First-principles data

SevenNet-0 (machine-learned potential) gives rhombohedral CdNiC<sub>2</sub>O<sub>6</sub> (R-3) (remark: without LO-TO splitting) a highest-frequency Γ mode without LO–TO splitting of 1347 1/cm.
MACE-MPA-0 (machine-learned potential) gives PtIrNi2Al4 (Amm2) (remark: without LO-TO splitting) a highest-frequency Γ mode without LO–TO splitting of 366 1/cm.